When a neutral niobium-site vacancy (v_Nb) (3-fold site) in Nb2VWC3 (R3m, no. 160) (supercell size: 28 atoms) is calculated with PBEsol, the density of states N(E) averaged over approximately EF ± 0.4 eV is 0.501 states/eV per atom.

When a neutral phosphorus-site vacancy (V_P) (next to 6 Ti) in ordered Zr0.25Ti0.75Sb0.5P0.5 (P3m1, no. 156) (supercell size: 32 atoms) is calculated with MN15-L, the density of states N(E) averaged over approximately EF ± 0.4 eV is 0.503 states/eV per atom.

When Al5N2PSbAs (Cm, no. 8) is calculated with PBEsol, the density of states N(E) averaged over approximately EF ± 0.4 eV is 0.177 states/eV per atom.

We ran PBEsol on a neutral zinc-on-platinum antisite defect (Zn_Pt) in ScPt2Zn (P4/mmm, no. 123) (supercell size: 32 atoms) and found that its density of states N(E) averaged over approximately EF ± 0.4 eV is 0.302 states/eV per atom.